DFT results

compound	space group	case	functional	isotropic ¹⁷O hyperfine coupling a [MHz]	axial ¹⁷O hyperfine coupling b (A∥ = a + 2b) [MHz]	quadrupole coupling eQVzz/h of ¹⁷O [MHz]	net spin on the atom (in its Voronoi cell) [electrons]
monoclinic HfO$_{2}$	#14	Li-La pair ($\mathrm{Li_{i}}$–$\mathrm{La_{Hf}}$), charge +1, spin 1/2, about C1 symmetry, nucleus: O with 1 Li at 2.02 Å, 2 Hf at 2.03 to 2.11 Å, 1 O at 2.13 Å and 1 La at 2.45 Å, 2.13 Å from the atom with the most spin	DD-PBE0 on HSE06 geometries	-54.1	-61.4	-5.47	0.366